Formula, Symmetry, Method, Computed lowest direct energy gap with spin–orbit effects [eV]
KBaBi, "P6₃/mmc, no. 194", r²SCAN+rVV10, 0.24
RaPb2Br6, P-31m, r²SCAN+rVV10, 2.96
PtGaS, "P2₁, no. 4", r²SCAN, 0.37
KPbPaS₄, "Imma, no. 74", r²SCAN+rVV10, 1.54
PtSiSb, Pbca, r²SCAN, 0.40
RbAgThSe3, Cmcm, r²SCAN+rVV10, 2.40
CsNa₃I₄, "Cmmm, no. 65", r²SCAN+rVV10, 3.65
AcGaO₃, "Pm-3m, no. 221", r²SCAN, 3.89
Ba₂Ac₂Te₅, "Cmce, no. 64", r²SCAN+rVV10, 1.18
CsNaIn₂I₈, "P-3, no. 147", r²SCAN+rVV10, 2.59
HgThV2O8, I-4m2, r²SCAN, 2.98
Tl2InCl5, C2/c, r²SCAN+rVV10, 3.56
K₃SnTe₃, "P2₁/c, no. 14", r²SCAN+rVV10, 1.59
Ra₃In₄O₉, "R-3m, no. 166", r²SCAN, 1.96
Cs2Na12Te7, P-6, r²SCAN+rVV10, 2.33
SnP2O7, P21/c, r²SCAN, 4.99